DFT results

| Compound | Symmetry | System | Method | Result | observed |
|---|---|---|---|---|---|
| CaLa$_2$PbO$_6$ | R$\bar{3}$, #148 | - | MACE-MPA-0 (machine-learned potential) | average volume per atom 16.0 Å3/atom | - |
| C7H5NO5 | P-1 | +1.6% biaxial strain in the (100) plane | r2SCAN+D3(BJ) | hole conductivity effective mass (directional harmonic mean) 2.721 m_e | - |
| chalcopyrite ZnSnP$_2$ | - | biaxially strained by +2% in the (001) plane | HSE06 | calculated min. direct gap 1.503 eV; median of the optical transition energies 4.952 eV; elastic strain energy 5.987 meV atom⁻¹; ⟨σ$_∥$⟩ (tension positive) 2.122 GPa | ZnSnP2 (chalcopyrite, I-42d): band gap 1.45 eV (300 K, direct, undoped) |
| AgPtAu6 | I4/mmm | - | r2SCAN | lattice parameter a 4.154 Å; lattice constant c 15.96 Å; density ρ 17.90 g/cm^3; average nearest-neighbor distance ⟨d$_{NN}$⟩ 2.861 Å; shortest bond length from Ag to its first coordination sphere 2.851 Å; longest Ag bond length in the first coordination shell 2.938 Å | - |